Computed values

At the r2SCAN+rVV10 level, hexagonal NbN (10-12) deposited on cubic Cu3Au (100) shows a work of separation of 3.60 J/m², a shortest distance across the interface of 2.55 Å and a ΔΦ (NbN relative to Cu3Au) of -0.530 eV. At the r2SCAN+rVV10 level, cubic NaCl (100) deposited on olivine-type Ca2GeO4 (100) shows a work of separation of 0.567 J/m², a shortest distance across the interface of 2.36 Å and an interfacial dipole energy of 1.46 eV. According to r2SCAN+rVV10, Fm-3m NaCl(110) on Pnma YScO3(100) has a work of separation of 0.924 J/m², a shortest distance across the interface of 2.18 Å and an interfacial dipole energy of -0.769 eV. At the r2SCAN+rVV10 level, cubic TiCoSb (110) deposited on cubic Cs2PtCl6 (110) shows a work of separation of 1.29 J/m², a shortest distance across the interface of 2.29 Å and an interfacial dipole energy of -0.919 eV. According to r2SCAN+rVV10, R-3m PtCoO2(0001) on F-43m ZnS(111)A (remark: this method failed a lab check: work of separation) has a work of separation of 2.32 J/m². According to r2SCAN+rVV10, body-centered tetragonal In (110) deposited on cubic BeSe (110), fit 2 (remark: this method failed a lab check: work of separation) has a work of separation of 0.335 J/m². At the r2SCAN+rVV10 level, KTaO3 (110) with a Fe (110) overlayer (remark: this method failed a lab check: a work of adhesion's change between two substrates) shows a work of separation of 1.56 J/m², an adhesion work (no more than twice the surface energy of the metal) of 1.56 J/m² and a Young contact angle θ_Y of 117 °. According to r2SCAN+rVV10, hexagonal InN (11-20) deposited on tetragonal Ba2SnO4 (001) has a work of separation of 1.66 J/m², a shortest distance across the interface of 2.28 Å and an interfacial dipole energy of 3.08 eV. According to r2SCAN+rVV10, hexagonal AuSn (0001) deposited on orthorhombic MoO3 (100) (remark: this method failed a lab check: work of separation) has a work of separation of 0.738 J/m². At the r2SCAN+rVV10 level, WC-type ZrTe (11-20) deposited on monoclinic HfO2 (10-1) (remark: this method failed a lab check: work of separation) shows a work of separation of 1.25 J/m². At the r2SCAN+rVV10 level, hexagonal Ru (10-10) deposited on tetragonal PdHg (110) shows a work of separation of 3.00 J/m², a shortest distance across the interface of 2.50 Å and a ΔΦ (Ru relative to PdHg) of 0.385 eV. According to r2SCAN+rVV10, I4/mcm W5Si3(100) on I41/amd CaCrO4(110) (remark: this method failed a lab check: work of separation) has a work of separation of 1.29 J/m². According to r2SCAN+rVV10, R-3m PdCoO2(0001) on P63/mcm Zr5Al3C(0001), fit 2 has a work of separation of 5.58 J/m², a shortest distance across the interface of 2.33 Å and a ΔΦ (PdCoO2 relative to Zr5Al3C) of 0.426 eV. According to r2SCAN+rVV10, orthorhombic MoO3 (100) deposited on tetragonal SnO (001) has a work of separation of 0.743 J/m², a shortest distance across the interface of 2.99 Å and an interfacial dipole energy of 2.53 eV. At the r2SCAN+rVV10 level, orthorhombic ScAlO3 (100) deposited on cubic GaAs (110) shows a work of separation of 0.518 J/m², a shortest distance across the interface of 2.00 Å and an interfacial dipole energy of -0.861 eV. At the r2SCAN+rVV10 level, tetragonal Ba4Sb2O (101) deposited on orthorhombic Ba2ZnAs2 (110) shows a work of separation of 0.807 J/m², a shortest distance across the interface of 2.43 Å and an interfacial dipole energy of -0.315 eV.